r2SCAN meta-GGA predicts that Ge1 Ni2 Y1 [No. 194] has a reflectance (λ = 450 nm) of 41 %, a reflectance (λ = 550 nm) of 46 %, a reflectance (λ = 633 nm) of 47 % and a reflectance (λ = 650 nm) of 48 %.

r2SCAN meta-GGA gives Au3 Ca1 Ga4 [No. 123] a reflectance (λ = 450 nm) of 64 %, a reflectance (λ = 550 nm) of 63 %, a reflectance (λ = 633 nm) of 66 % and a reflectance (λ = 650 nm) of 69 %.

r2SCAN meta-GGA predicts that Al2 Hf1 Pd8 [No. 71] has a reflectance (λ = 450 nm) of 55 %, a reflectance (λ = 550 nm) of 52 %, a reflectance (λ = 633 nm) of 57 % and a reflectance (λ = 650 nm) of 57 %.

r2SCAN meta-GGA gives P2 Pd2 Zr1 [No. 164] a reflectance (λ = 450 nm) of 47 %, a reflectance (λ = 550 nm) of 43 %, a reflectance (λ = 633 nm) of 48 % and a reflectance (λ = 650 nm) of 49 %.

r2SCAN meta-GGA predicts that Ni5 Ta2 [No. 72] has a reflectance (λ = 450 nm) of 58 %, a reflectance (λ = 550 nm) of 60 %, a reflectance (λ = 633 nm) of 60 % and a reflectance (λ = 650 nm) of 60 %.

r2SCAN meta-GGA gives Sr2Pt4GeSi3 [P-4m2] a reflectance (λ = 450 nm) of 49 %, a reflectance (λ = 550 nm) of 61 %, a reflectance (λ = 633 nm) of 69 % and a reflectance (λ = 650 nm) of 69 %.

r2SCAN meta-GGA gives Co4 Rh3 [No. 139] a reflectance (λ = 450 nm) of 66 %, a reflectance (λ = 550 nm) of 68 %, a reflectance (λ = 633 nm) of 70 % and a reflectance (λ = 650 nm) of 71 %.

r2SCAN meta-GGA gives B2 Rh5 Sn1 [No. 71] a reflectance (λ = 450 nm) of 50 %, a reflectance (λ = 550 nm) of 56 %, a reflectance (λ = 633 nm) of 57 % and a reflectance (λ = 650 nm) of 58 %.

r2SCAN meta-GGA gives Li1 Tl1 [No. 221] a reflectance (λ = 450 nm) of 93 %, a reflectance (λ = 550 nm) of 94 %, a reflectance (λ = 633 nm) of 94 % and a reflectance (λ = 650 nm) of 94 %.

r2SCAN meta-GGA gives Ir4 Ni1 [No. 87] a reflectance (λ = 450 nm) of 74 %, a reflectance (λ = 550 nm) of 75 %, a reflectance (λ = 633 nm) of 76 % and a reflectance (λ = 650 nm) of 76 %.

r2SCAN meta-GGA predicts that In4 Pd2 Y3 [No. 174] has a reflectance (λ = 450 nm) of 49 %, a reflectance (λ = 550 nm) of 55 %, a reflectance (λ = 633 nm) of 52 % and a reflectance (λ = 650 nm) of 52 %.

r2SCAN meta-GGA predicts that Al5 Cu1 Ni6 [No. 71] has a reflectance (λ = 450 nm) of 36 %, a reflectance (λ = 550 nm) of 43 %, a reflectance (λ = 633 nm) of 48 % and a reflectance (λ = 650 nm) of 50 %.

r2SCAN meta-GGA predicts that Ir2 La1 Mg5 [No. 71] has a reflectance (λ = 450 nm) of 51 %, a reflectance (λ = 550 nm) of 57 %, a reflectance (λ = 633 nm) of 61 % and a reflectance (λ = 650 nm) of 63 %.

r2SCAN meta-GGA gives P2 Pt1 S3 Y6 [No. 12] a reflectance (λ = 450 nm) of 24 %, a reflectance (λ = 550 nm) of 20 %, a reflectance (λ = 633 nm) of 31 % and a reflectance (λ = 650 nm) of 34 %.

r2SCAN meta-GGA gives Al4 Ca2 Ga1 Pt3 [No. 115] a reflectance (λ = 450 nm) of 64 %, a reflectance (λ = 550 nm) of 70 %, a reflectance (λ = 633 nm) of 69 % and a reflectance (λ = 650 nm) of 69 %.

r2SCAN meta-GGA gives Ga3 Ir1 La2 [No. 8] a reflectance (λ = 450 nm) of 51 %, a reflectance (λ = 550 nm) of 53 %, a reflectance (λ = 633 nm) of 53 % and a reflectance (λ = 650 nm) of 54 %.

r2SCAN meta-GGA predicts that In2 Rh1 Zn1 [No. 194] has a reflectance (λ = 450 nm) of 48 %, a reflectance (λ = 550 nm) of 52 %, a reflectance (λ = 633 nm) of 50 % and a reflectance (λ = 650 nm) of 49 %.

r2SCAN+rVV10 predicts that Ag3TeSe2 [P21/m] has a reflectance (λ = 450 nm) of 33 %, a reflectance (λ = 550 nm) of 31 %, a reflectance (λ = 633 nm) of 28 % and a reflectance (λ = 650 nm) of 28 %.

r2SCAN meta-GGA gives Au4 In3 Y2 [No. 164] a reflectance (λ = 450 nm) of 62 %, a reflectance (λ = 550 nm) of 72 %, a reflectance (λ = 633 nm) of 75 % and a reflectance (λ = 650 nm) of 75 %.

r2SCAN meta-GGA predicts that Al3 Mn1 [No. 139] has a reflectance (λ = 450 nm) of 63 %, a reflectance (λ = 550 nm) of 61 %, a reflectance (λ = 633 nm) of 59 % and a reflectance (λ = 650 nm) of 59 %.

r2SCAN meta-GGA predicts that Mo3PtGaN [P213] has a reflectance (λ = 450 nm) of 55 %, a reflectance (λ = 550 nm) of 59 %, a reflectance (λ = 633 nm) of 60 % and a reflectance (λ = 650 nm) of 59 %.

r2SCAN meta-GGA gives Ga5 Pd1 Sr2 [No. 63] a reflectance (λ = 450 nm) of 57 %, a reflectance (λ = 550 nm) of 60 %, a reflectance (λ = 633 nm) of 58 % and a reflectance (λ = 650 nm) of 59 %.

r2SCAN meta-GGA gives Mn3 Si2 V3 [No. 155] a reflectance (λ = 450 nm) of 58 %, a reflectance (λ = 550 nm) of 60 %, a reflectance (λ = 633 nm) of 58 % and a reflectance (λ = 650 nm) of 58 %.

r2SCAN meta-GGA predicts that Ba2 Ga1 Pd4 Zn3 [No. 115] has a reflectance (λ = 450 nm) of 49 %, a reflectance (λ = 550 nm) of 62 %, a reflectance (λ = 633 nm) of 63 % and a reflectance (λ = 650 nm) of 64 %.